Mg6CoSn2 [P-62m], neutral Sn-on-Mg antisite (8-fold site), 27-atom cell, from the pure elements / vdW-DF-cx (remark: doubtful: it includes the strain energy of another functional's geometry) / defect formation energy: -0.4 eV
Mn10Ge3Si3 [#189], neutral Ge on the Si site, 32-atom cell, from the pure elements / PBEsol / defect formation energy: 0.6 eV
Ga7P3As3Sb [#8], neutral P on the As site (site 2 of 3), 42-atom cell, from the pure elements / MS-B86bl (remark: doubtful: it includes the strain energy of another functional's geometry) / defect formation energy: -0.1 eV
Ba2PtPdGa6 [R-3m], neutral Pt vacancy, 40-atom cell, from the pure elements / rev-vdW-DF2 (remark: doubtful: it includes the strain energy of another functional's geometry) / defect formation energy: 1.9 eV